Calculated properties

RbGeAt3 (P21/m) | r²SCAN+rVV10 | nearest neighbours (Ge–At): 2.78 Å | nearest neighbours (Rb–At): 3.73 Å
cobalt iridium sulfide Co4IrS8 (C2/m) | r2SCAN | nearest neighbours (Co–S): 2.19 Å | nearest neighbours (Ir–S): 2.38 Å
C7H11Cl4N2Sb (C2/c) | r²SCAN+rVV10 | nearest neighbours (N–H): 1.02 Å | nearest neighbours (H–C): 1.08 Å | nearest neighbours (N–C): 1.34 Å | nearest neighbours (Sb–Cl): 2.46 Å
CoPdSn4 intermetallic (R-3m) | r2SCAN | nearest neighbours (Co–Sn): 2.63 Å | nearest neighbours (Pd–Sn): 2.77 Å